{"compound": "ordered HfGe0.5Si0.5O4", "space_group": "R3m, No. 160", "method": "MACE-MPA-0+D3(BJ) (machine-learned potential)", "formation energy from the elements [eV/atom]": -2.85}
{"compound": "Zn3O4", "space_group": "Fd-3m", "method": "DFT-r2SCAN", "remark": "doubtful: it includes the strain energy of another functional's geometry", "formation energy from the elements [eV/atom]": -1.14}
{"compound": "ordered In0.5Ga0.5N", "space_group": "Cm, No. 8", "method": "DFT-PBE", "formation energy from the elements [eV/atom]": -0.28}
{"compound": "Sr2ZrRuO6", "space_group": "Pmna", "method": "vdW-DF2", "formation energy from the elements [eV/atom]": -2.98}